Simulation summary

ωB97M-V with measured sublimation enthalpies and rev-vdW-DF2's formation energy of the solid run on reaction IrCp(CO)2(g) + 3/2 Al(CH3)2Cl(g) → IrAl(s) + 1/2 AlCl3(g) + CpH(g) + 3/2 C2H2(g) + 2 CO(g) + 5/2 H2(g) (remark: this method missed its lab check) finished: reaction enthalpy at 298 K = 3.65 eV